crystal & space group & method & calculated difference between the lowest direct and fundamental band gaps (E$_{dir}$ − E$_{g}$) in DD-RSH-CAM [eV] \\
\hline
Sn$_{2}$HfS$_{6}$ & P$\bar{3}$1m & DD-RSH-CAM with spin-orbit coupling & 0.24 \\
ordered Ge$_{0.25}$Si$_{0.75}$C & P6$_{3}$mc & DD-RSH-CAM with spin-orbit coupling & 0.00 \\
trisodium borate (Na$_{3}$BO$_{3}$) & P2$_{1}$/c & DD-RSH-CAM & 0.09 \\
MgGa3GeN5 & Cmc21 & DD-RSH-CAM with spin-orbit coupling & 0.00 \\
V2W2O11 & C2/m & DD-RSH-CAM with spin-orbit coupling & 0.23 \\
Ge$_{2}$Si$_{17}$ & R3 & DD-RSH-CAM with spin-orbit coupling & 0.32 \\
Na2HgSiO4 & Pc & DD-RSH-CAM with spin-orbit coupling & 0.06 \\
TlCd3TiTa3O14 & R-3m & DD-RSH-CAM with spin-orbit coupling & 0.26 \\
Sc$_{2}$TeSe$_{2}$ & Immm & DD-RSH-CAM with spin-orbit coupling & 0.83 \\
MgCs$_{4}$S$_{3}$ & P$\bar{1}$ & DD-RSH-CAM with spin-orbit coupling & 0.04 \\
W$_{2}$TaAl$_{2}$LiN$_{6}$ & Cmcm & DD-RSH-CAM with spin-orbit coupling & 0.78 \\
VAgCs$_{2}$Se$_{4}$ & Fddd & DD-RSH-CAM with spin-orbit coupling & 0.24 \\
ThBeN$_{2}$ & Pnma & DD-RSH-CAM with spin-orbit coupling & 0.25 \\
AlCa$_{3}$As$_{3}$ & Pnma & DD-RSH-CAM with spin-orbit coupling & 0.00 \\
AlBeZnHgCuTe$_{5}$ & C2 & DD-RSH-CAM with spin-orbit coupling & 0.00 \\
LiAcMo6Se6S2 & P1 & DD-RSH-CAM with spin-orbit coupling & 0.13 \\